DFT-r2SCAN gives a neutral Rh vacancy in La3Rh2 in R-3 (30-atom cell) a mean density of states in a window of roughly ±0.4 eV centred on E_F of 0.826 states/eV per atom.

BEEF-vdW predicts that the (110) face of NbRhCoGa in F-43m (d_slab = 4.3 Å) has an E_vac − E_F of 4.50 eV.

DFT-HSE06 predicts that ScPt2Zn in P63/mmc has a mean density of states in a window of roughly ±0.2 eV centred on E_F of 0.338 states/eV per atom.

DFT-r2SCAN gives neutral interstitial Sn (Sn_i) in Ba3Zn2Sn2 in C2/m (calculated in a cell of 28 atoms) a largest displacement magnitude among host-lattice atoms of 2.976 Å.

DFT-PBEsol predicts that the (110) face of ordered Cs0.8K0.2Au in P4/mmm (d_slab = 5.9 Å) has a surface energy per unit area of 0.18 J/m2.

AK13 gives ordered AgGaSe1.75S0.25 in P1 a directionally averaged hole effective mass (harmonic mean) of 0.542 m_0.

r2SCAN+rVV10 predicts that the (100) surface of FePt2Ni6 in C2/m (7.7 Å film) has an E_vac − E_F of 4.58 eV.

TM predicts that neutral interstitial Pd (Pd_i) in PdAu7 in Fm-3m (supercell size: 32 atoms, chemical potential limit: Pd-rich) (remark: doubtful: it includes the strain energy of another functional's geometry) has a ΔE_f of 3.84 eV.

r2SCAN+rVV10 predicts that Hf substituting for Y in YScO3 in Pnma (1 in 8) has a cell spin magnetic moment of 1 μ_B and a highest spin magnetic moment among all atomic sites of 0.210 μ_B.

TM predicts that a neutral Np interstitial in NpAs2 in P4/nmm (24-atom cell) (remark: doubtful) has a cell spin magnetic moment of 25.5 μ_B.

DFT-HSE06 predicts that the (001) face of BaAgBiS3 in P21/m (d_slab = 8.8 Å) has an IP of 5.90 eV.

OFR2 predicts that TiHf8 in P6/mmm has an enthalpy of formation of 0.08 eV atom⁻¹.

DFT-PBEsol gives the (010) face of Al2BAs3 in Imm2 (d_slab = 11.4 Å) a surface energy per unit area of 1.02 J/m2.

DFT-HSE06 gives LaAu2ZnAl2 in P-3m1 (remark: doubtful: it includes the strain energy of another functional's geometry) an enthalpy of formation of -0.61 eV atom⁻¹.

DFT (LDA) gives FrAgS in Cmcm a calculated energy band gap of 1.52 eV.

DFT-r2SCAN gives a neutral Zn vacancy (next to 1 Ca, 6 Co and 7 Zn) in CaCo5Zn7 in C2 (26-atom cell, from the pure elements) a ΔE_f of 1.45 eV.

DFT-r2SCAN predicts that Pd substituting for Ni in SrNi2Al9 in P6/mmm (1 in 12) has a lattice parameter a of 7.887 Å, a length of lattice vector c of 3.928 Å, an average bond length at the dopant site (9 nearest neighbors) of 2.543 Å and a per-atom volume change ΔV/V_0 of 0.771 %.

DFT-PBEsol gives the (110) surface of CsBeCl3 in C2/m (14.0 Å film) a surface energy per unit area of 0.11 J/m2.

DFT (LDA) gives a neutral interstitial He atom (He_i) in CaBi2SnO6 in R3 (40 atoms per supercell, pure elements as reference) (remark: doubtful: it includes the strain energy of another functional's geometry) a ΔE_f of 0.50 eV.

N12 gives Pt at the Ta position (Pt_Ta) (site 1 of 2) in 4Hb-tantalum disulfide in P63/mmc (1 out of 12) (remark: doubtful: it includes the strain energy of another functional's geometry) a ΔE_sub of 3.13 eV.

r2SCAN+D3(BJ) predicts that P at the Se position (P_Se) in 1T-tin diselenide (1 out of 18) has a lattice parameter a of 3.844 Å, a length of lattice vector c of 5.995 Å, an average bond length at the dopant site (3 nearest neighbors) of 2.599 Å and a per-atom volume change ΔV/V_0 of -2.680 %.

DFT-r2SCAN gives Al at the Ni position (Al_Ni) (next to 8 Cu and 4 Ni) in RhNi5Cu6 in P2/m (1 out of 10) a ΔE_sub of -1.63 eV.

DFT-r2SCAN gives the (110) face of Cs2RbFeF6 in Fm-3m (d_slab = 6.5 Å) a surface energy per unit area of 0.31 J/m2.

DFT-PBEsol predicts that the (11-20) face of LaZrSbO6 in P312 (d_slab = 5.4 Å) has an electron affinity of 4.04 eV.